Calculated properties

[transition-state theory on r2SCAN+rVV10 (no better than guessing on published processes)] bare Mo(110) versus methylated amorphous SiO2 (a model of SiOCH), with 2.8 Si-CH3 and 1.4 OH per nm², initial uptake of MoCl5 after the inhibitor pyridine (100 Pa; a full layer wherever it stays), precursor partial pressure 10 Pa (remark: this method missed its lab check on sticking probabilities; first steps on ideal surfaces, not a film's selectivity; one patch of a glass that a learned potential made; the slab may have a lower form; this approach missed its lab check on selectivity; uptake on Mo(110) may be too high): log10 of the Mo(110)/SiOCH uptake rate ratio at 250 °C = 3.3, log10 of the Mo(110)/SiOCH uptake rate ratio at 400 °C = 3.7